First-principles data

Calculations on monoclinic CoIrSb2P2 (space group Pc) with PBEsol yield a harmonic mean of the directional hole effective masses of 0.396 m_0 and a ΔH_mix relative to IrSbP (P21/c) and CoSbP (P21/c) of 21.22 meV/atom. Calculations on Pb4CdS3Se2 (space group R3m) with PBEsol yield a harmonic mean of the directional hole effective masses of 0.197 m_0. With SCAN, we obtain for monoclinic HfSnS4 (space group P2_1/m) a harmonic mean of the directional hole effective masses of 0.972 m_0. Calculations on orthorhombic indium(II) sulfide (space group Cmcm) with rev-vdW-DF2 yield a harmonic mean of the directional hole effective masses of 0.199 m_0.